{"formula": "Li8HfO6", "sg": "R-3", "xc": "PBE", "minimum optical phonon frequency ω_min at the Γ point (imaginary modes negative) [cm-1]": 189.7, "ε∞ (isotropic average)": 3.332, "n_avg (long-wavelength limit, mean over directions)": 1.825, "optical birefringence (extraordinary minus ordinary)": 0.026}
{"formula": "GeSSe", "case": "sheet, +3% biaxial strain in its plane", "xc": "PBE", "remark": "without LO-TO splitting", "highest Γ-point phonon frequency [cm-1]": 343}
{"formula": "CdSc2O4", "sg": "Fd-3m", "xc": "MACE-MPA-0+D3(BJ) (machine-learned potential)", "cell volume per atom [Å^3/atom]": 13.0}
{"formula": "MgCr2Te4", "sg": "Fd-3m", "case": "at a pressure of 5 GPa", "xc": "HSE06", "calculated energy gap [eV]": 0.53}
{"formula": "ZnSe (zinc selenide)", "sg": "R3m", "xc": "mBJ", "electron effective mass m* [m_0]": 0.19, "experiment": "ZnSe (F-43m): electron mass 0.16 m_e (zone-centre band edge, estimated for 0 K)"}
{"formula": "cubic silver tantalate", "case": "+4.5% (001) biaxial strain, out-of-plane dimension fixed", "xc": "PBEsol", "direction-averaged hole mass mh (harmonic mean) [m_0]": 1.614, "E(ε) − E(0) [meV atom⁻¹]": 74.20, "⟨σ∥⟩ (tension positive) [GPa]": 19.13}
{"formula": "BiPb2NbO6", "sg": "Amm2", "xc": "vdW-DF", "direction-averaged hole mass mh (harmonic mean) [m_0]": 0.633}
{"formula": "ordered Si0.5Ge0.5", "sg": "Pm", "xc": "GFN1-xTB (tight binding)", "cell volume per atom [Å^3/atom]": 23.1}
{"formula": "FeNiB2", "sg": "Amm2", "case": "+0.75% shear strain between [001] and [010]", "xc": "PBEsol", "mean NN distance [Å]": 1.951, "d_min(Ni–first shell) [Å]": 2.069, "d_max from Ni to its first coordination shell [Å]": 2.136}
{"formula": "ScZnAlC2", "sg": "P-4m2", "case": "at 4 GPa", "xc": "PBEsol", "volume change [%]": -2.979}
{"formula": "β-tin nitride", "xc": "PET-OMat-S (machine-learned potential)", "elastic modulus C44 [GPa]": 19.12}
{"formula": "Hf2TiSe6", "sg": "P-3m1", "case": "+0.8% biaxial strain in the (11-20) plane", "xc": "r2SCAN+D3(BJ)", "remark": "doubtful: so small a gap may close between the k-points", "calculated energy gap [eV]": 0.05}
{"formula": "ordered Mg0.75Zn0.25F2", "sg": "Immm", "xc": "SevenNet-l3i5 (machine-learned potential)", "cell volume per atom [Å^3/atom]": 11.5}
{"formula": "ScGe2SbTe5", "sg": "P3m1", "case": "+1% uniaxial strain along [11-20], other dimensions held", "xc": "PBE+D2", "calculated energy gap [eV]": 0.37}
{"formula": "In3GaAl2N6", "sg": "P3m1", "case": "(10-10) in-plane biaxial strain of +1.5%", "xc": "HSE06@PBE", "calculated energy gap [eV]": 1.06}
{"formula": "ordered Hf0.5Zr0.5O2", "sg": "P2_1/m", "case": "uniaxial [100] strain of -1%", "xc": "PET-OMat-S (machine-learned potential)", "cell volume per atom [Å^3/atom]": 11.3}